DFT results

Compound	Symmetry	System	Theory	Remark	Result
(101̄0) hafnium diboride surface	P6/mmm	AlB2-type structure, 16.3 Å slab, with a stepped cut in a cell of 4.69 × 4.69 Å at 96°, on one of the slab's two faces, for the B atom 0.63 Å below the outermost atom	r²SCAN	r2SCAN probably overstates the clean faces' magnetism	net Bader charge -0.62 e; closest B–B separation 1.586 Å
(112̄0) zinc surface	P6₃/mmc	15.7 Å slab, with a stepped cut in a cell of 4.52 × 9.84 Å, for the Zn atom 0.81 Å below the outermost atom	r²SCAN	may depend on the slab's thickness	net Bader charge -0.03 e; closest Zn–Zn separation 2.563 Å
(2 1 0) lithium fluoride surface	Fm3̄m	16.1 Å slab, cut between atomic planes 0.89 Å apart, with Li and F outermost on both sides, reconstructed in a cell of 3.99 × 8.92 Å, for the Li atom 0.92 Å below the outermost atom	r²SCAN	-	net Bader charge 0.91 e; minimum Li-F distance 1.93 Å
(112̄0) tantalum nitride surface	P6̄m2	WC-type structure, 16.1 Å slab, with a stepped cut in a cell of 2.88 × 10.17 Å, on one of the slab's two faces, for the Ta atom 0.29 Å below the outermost atom	r²SCAN	r2SCAN probably overstates the clean faces' magnetism	net Bader charge 1.79 e; minimum Ta-N distance 1.995 Å; on-site magnetic moment m 0.00 μB
(0 1 0) zirconium disilicide surface	Cmcm	C49 structure, axes c < a < b, 22.3 Å slab, with a stepped cut in a cell of 3.67 × 7.37 Å, on one of the slab's two faces, for the Si atom 2.31 Å below the outermost atom	r²SCAN	-	net Bader charge -1.16 e; closest Si–Si separation 2.309 Å
(112̄0) zirconium diboride surface	P6/mmm	AlB2-type structure, 15.8 Å slab, with a stepped cut in a cell of 5.49 × 7.10 Å, on one of the slab's two faces, for the B atom 1.58 Å below the outermost atom	r²SCAN	-	net Bader charge -0.83 e; closest B–B separation 1.805 Å
(101̄1) lithium niobate surface	R3c	LiNbO3-type structure, 16.9 Å slab, with a stepped cut in a cell of 5.50 × 9.11 Å at 94°, on one of the slab's two faces, for the Nb atom 1.35 Å below the outermost atom	r²SCAN	may depend on the slab's thickness; the slab may have begun to change phase, so it may depend on the thickness	net Bader charge 2.73 e; minimum Nb-O distance 1.703 Å
(1 1 1) IrAl surface	Pm3̄m	15.5 Å slab, with a stepped cut in a cell of 4.23 × 7.33 Å, for the outermost Ir atom	r²SCAN	r2SCAN probably overstates the clean faces' magnetism	net Bader charge -1.73 e; minimum Ir-Al distance 2.364 Å; on-site magnetic moment m 0.13 μB
(1 0 0) titanium monosilicide surface	Pnma	FeB-type structure, axes b < c < a, 19.5 Å slab, with a stepped cut in a cell of 4.99 × 7.26 Å, on one of the slab's two faces, for the Si atom 0.48 Å below the outermost atom	r²SCAN	r2SCAN probably overstates the clean faces' magnetism	net Bader charge -1.07 e; closest Si–Si separation 2.384 Å; on-site magnetic moment m 0.03 μB
(0001) aluminum nitride surface	P6₃mc	wurtzite structure, 19.9 Å slab, with a stepped cut in a cell of 6.21 × 6.21 Å at 60°, on one of the slab's two faces, for the N atom 1.02 Å below the outermost atom	r²SCAN	may depend on the slab's thickness	net Bader charge -2.36 e; minimum N-Al distance 1.775 Å
BeSe	F-43m	(111) surface, 20.9 Å slab, with a stepped cut in a cell of 7.31 × 7.31 Å at 60°, on one of the slab's two faces, for the Be atom 2.33 Å below the outermost atom	r²SCAN	may depend on the slab's thickness	net Bader charge 1.61 e; minimum Be-Se distance 2.25 Å